trigonal AgMnCrCl$_6$ [P$\bar{3}$1c] / HSE06 / calculated min. direct gap 2.88 eV
monoclinic Ca$_2$CuGe [P2$_1$/m] / r2SCAN / stiffness matrix element C$_{46}$ 0.4 GPa